Calculated properties

Compound  Symmetry  Case  Method  Remark  Result
orthorhombic TbScBr$_3$  Pbam  -  HSE06  4f levels left out  computed smallest valence-to-conduction band separation at the same k-point 1.20 eV
trigonal AgHgAl(0001) slab  P$\bar{3}$m1  -  r²SCAN  -  electron work function 4.46 eV
cubic KBa$_7$In$_4$Nb$_4$O$_{24}$(310) slab  P$\bar{4}$3m  -  r²SCAN  -  surface energy 1.22 J/m^2
NaSr6Ni8Ir2Zn3Si2  P-3m1  -  r2SCAN+rVV10  -  formation energy per atom -0.27 eV per atom
tetragonal Zr$_4$NiGe(001) slab  I422  no spin  PBEsol  -  electron work function 4.22 eV
cubic Cd$_2$TiO$_4$  Fd$\bar{3}$m  -  HSE06  -  computed smallest valence-to-conduction band separation at the same k-point 3.93 eV; computed band-gap energy (incl. SOC) 3.92 eV
orthorhombic TmRhGa  Pnma  -  r²SCAN  4f moments left out  net spin moment 0.00 μB per atom
LaBi11W4Te4O42  P1  neutral O vacancy, O-rich  r2SCAN+U  -  defect formation enthalpy ΔH$_f$ 1.56 eV
calcite-type InBO3  R-3c  -  first-order quasi-harmonic phonons in HSE06 (with r2SCAN's k-mesh correction)  -  max. CLTE in any direction (300 K, HSE06) 12.2 10⁻⁶/K
Mo2Ge3Si  P4mm  (001) surface  r²SCAN  -  surface energy 1.46 J/m^2
hexagonal boron arsenide (BAs)  P6$_3$mc  (21$\bar{3}$0) face  r²SCAN  -  surface energy 1.54 J/m^2
hexagonal Tl$_2$Si$_4$O$_9$  P6$_3$/m  -  HSE06  -  computed smallest valence-to-conduction band separation at the same k-point 4.42 eV